compound  space group  system  method  remark  result
monoclinic Ni₇CoFe₈  #10  copper substituting for nickel (Cu_Ni) (site 4 of 5), 14.3% Cu-doped  r2SCAN  -  density of states N(E) averaged over approximately EF ± 0.4 eV 0.604 states/eV per atom; degree of spin polarisation around EF -55.07 %; M_tot per cell 27.96 μB; largest on-site spin moment 2.888 μB
PdAs2  Pa-3  Au substituting for Pd, 1 in 8  TPSS  -  density of states N(E) averaged over approximately EF ± 0.4 eV 0.276 states/eV per atom
tetragonal ordered Si₁.₅Ge₀.₅C  #119  -  PBE+D3  -  density of states N(E) averaged over approximately EF ± 0.4 eV 0.192 states/eV per atom
Sn2GeSe6  P-3m1  -  r2SCAN+D3(BJ)  doubtful: the average over energy may be far from the value at the Fermi level itself, and can even change the other way  density of states N(E) averaged over approximately EF ± 0.4 eV 0.217 states/eV per atom
tetragonal ZnPt₅P  #123  neutral platinum self-interstitial (Ptᵢ), 28-atom simulation cell  PBE  -  density of states N(E) averaged over approximately EF ± 0.4 eV 0.459 states/eV per atom
rock-salt HfC  Fm-3m  V substituting for Hf, 1 in 16  r2SCAN  -  density of states N(E) averaged over approximately EF ± 0.4 eV 0.162 states/eV per atom
orthorhombic Pt₄YLaSi₄  #65  neutral vacant platinum site (Va_Pt) (site 1 of 2), 30-atom simulation cell  PBEsol  -  density of states N(E) averaged over approximately EF ± 0.4 eV 0.404 states/eV per atom
L12 Cu₃Pt  -  -  PBEsol  -  density of states N(E) averaged over approximately EF ± 0.4 eV 0.400 states/eV per atom
tetragonal CrN  #139  oxygen substituting for nitrogen (O_N), on 1 of 16 sublattice sites  PBE  doubtful  density of states N(E) averaged over approximately EF ± 0.4 eV 0.466 states/eV per atom
orthorhombic NiTiSi₂  #47  hafnium substituting for titanium (Hf_Ti), on 1 of 8 sublattice sites  r2SCAN  -  density of states N(E) averaged over approximately EF ± 0.4 eV 0.462 states/eV per atom
hexagonal Ru₃LaSi₂  #191  -  PW91  -  density of states N(E) averaged over approximately EF ± 0.4 eV 0.861 states/eV per atom
Pt4SSe3Te4  P3m1  -  PBE+D3(BJ)  -  density of states N(E) averaged over approximately EF ± 0.4 eV 0.348 states/eV per atom